Simulation summary

Compound	Space group	Method	Remark	E_f [eV atom⁻¹]
LuBiO2I2	P4mm	r2SCAN+D3(BJ)	-	-2.13
RbCd4P2As	P4/mmm	PET-OMat-S (machine-learned potential)	-	-0.18
ZnCdCa2Te4	I-4	PET-OMAD-S (machine-learned potential)	-	-0.83
Cu2NaKSe2	P-3m1	WC	doubtful: it includes the strain energy of another functional's geometry	-0.62
WNbSe3Te	P3m1	HSE06+D3(BJ)	-	-0.64
Ag3Zn	Pm-3m	rMS-RPBEl	-	-0.04
Rh3YB2	P6/mmm	SOGGA	-	-0.76
Ge3As4	Fd-3m	OFR2	-	0.24
ZnScRbBr6	P312	r2SCAN+rVV10	-	-1.83
Ga5InP3As3	P3m1	DFT (r2SCAN)	-	-0.43
NiPd2Co	P4/mmm	SevenNet-l3i5 (machine-learned potential)	-	0.05
ZnScRbBrCl5	P1	DFT (PBEsol)	-	-1.79
Zn5OSe4	I-4m2	hybrid DFT (HSE06)	-	-0.91
PtAu2Al	I4/mcm	hybrid DFT (HSE06)	-	-0.42
ZrNi2Cu	I4/mmm	DFT-LDA	-	-0.35
CdBaOSe	P6_3mc	DFT (PBEsol)	-	-1.70